With r²SCAN with HSE06 band edges, we obtain for Eu_{K} in K2SnN6H12 [R-3] (remark: further charges may be stable) a no. of unpaired e⁻ (charge +2) of 6, a no. of unpaired e⁻ (charge +1) of 7 and a no. of unpaired e⁻ (charge 0) of 8.